PBE+D3(BJ) run on TaSnS4 (space group #10) finished: mean interlayer d-spacing = 5.626 Å
PBE+D3(BJ) run on SnPtS4 (space group P2/m) finished: mean interlayer d-spacing = 5.298 Å
PBE+D3(BJ) run on PdTa2S4Se2 (space group #8) finished: mean interlayer d-spacing = 5.862 Å
r2SCAN+D3(BJ) run on MoSSe (space group Cm) finished: mean interlayer d-spacing = 6.352 Å
r2SCAN+D3(BJ) run on HfSSe (space group #10) finished: mean interlayer d-spacing = 6.070 Å
PBE+D3(BJ) run on yttrium bromide (YBr3) (space group #12) finished: mean interlayer d-spacing = 6.371 Å
PBE+D3(BJ) run on LuVAs2Cl2 (space group #6) finished: mean interlayer d-spacing = 6.135 Å
PBE+D3(BJ) run on monoclinic indium monoselenide finished: mean interlayer d-spacing = 4.210 Å
PBE+D3(BJ) run on Li3AuH4O4 (space group Cm) finished: mean interlayer d-spacing = 5.284 Å
PBE+D3(BJ) run on Sn4S5Se3 (space group #6) finished: mean interlayer d-spacing = 5.911 Å
PBE+D3(BJ) run on ScVAs2Cl2 (space group #6) finished: mean interlayer d-spacing = 6.020 Å
PBE+D3(BJ) run on Sb4AsTe4Br (space group Cm) finished: mean interlayer d-spacing = 9.873 Å
rev-vdW-DF2 run on FeC2N2S2 (space group #12) finished: mean interlayer d-spacing = 5.951 Å
PBE+D3(BJ) run on Sn5S9Se (space group #8) finished: mean interlayer d-spacing = 5.830 Å
PBE+D3(BJ) run on HfSnS2Se2 (space group #10) finished: mean interlayer d-spacing = 5.891 Å
PBE+D3(BJ) run on SnMoS4 (space group #8) finished: mean interlayer d-spacing = 5.625 Å